Q: What does DFT (r2SCAN) give for an O atom (bonded to 2 Ga and 1 Zn; 2.91 Å from the defect) (the lower in shift of 2 such) at an O vacancy holding one H (charge -1; as H on metal; the missing O was bonded to 1 Ga and 2 Zn; nearest metals Ga at 1.6 Å, Zn at 2.4 Å, Zn at 2.8 Å, Zn at 3.3 Å and Ga at 3.3 Å) in low-density amorphous InGaZnO₄ (5.53 g/cm³) (remark: not checked against measurements; a learned potential made the glass; metals trap two of the electrons, and in HSE06 such forms are almost never as stable as charge +1; without the cell's charged background, about 0.2 eV higher per unit of positive charge; with the core hole its sign may differ)?
A: The O 1s binding energy shift in the initial-state approximation, relative to the O mean in the pristine film is 0.32 eV and the O 1s binding energy shift without final-state effects, relative to the same atom in the absence of the defect is -0.05 eV.